Simulation summary

Within r2SCAN+rVV10, a free-standing (111) slab of polar orthorhombic (Pca21) ZrO₂ with 5 cation layers (polar axis ∥ c, H₂O adsorbed on both sides (4 per side per 46 Å² cell), the positive side losing 1 H⁺ per cell to the negative side) (remark: not checked against measurements) is found to have a mean QTAIM charge of the cations in cation plane 1 from the surface at the positive end of the polarization of 2.68 e, a mean QTAIM charge of the cations in cation plane 2 from the surface at the positive end of the polarization of 2.68 e, a mean QTAIM charge of the cations in cation plane 3 from the surface at the positive end of the polarization of 2.68 e, a mean QTAIM charge of the cations in cation plane 4 from the surface at the positive end of the polarization of 2.68 e and a mean QTAIM charge of the cations in cation plane 5 from the surface at the positive end of the polarization of 2.68 e.
a substrate-free HfO₂ film 3 cation layers thick, cut parallel to the (101) plane of the monoclinic P21/c crystal (before adsorption) was studied in r2SCAN+rVV10 (remark: not checked against measurements; the film left that phase as it relaxed, and what it became depends on the search), where its average cation Bader charge in cation layer 1 from the surface (averaged over both surfaces) equals 2.55 e and its average cation Bader charge in cation layer 2 from the surface (averaged over both surfaces) equals 2.62 e.
Within r2SCAN+rVV10, an antipolar Pbca Hf₀.₅Zr₀.₅O₂ (001) slab in vacuum (6 cation layers) (indexed with a = 10.0 Å, b = 5.2 Å, c = 5.1 Å, alternating Hf/Zr planes, -1.5% in-plane biaxial strain, unpassivated) (remark: not checked against measurements) is found to have an average cation Bader charge in cation layer 1 from the surface (averaged over both surfaces) of 2.59 e, an average cation Bader charge in cation layer 2 from the surface (averaged over both surfaces) of 2.65 e and an average cation Bader charge in cation layer 3 from the surface (averaged over both surfaces) of 2.66 e.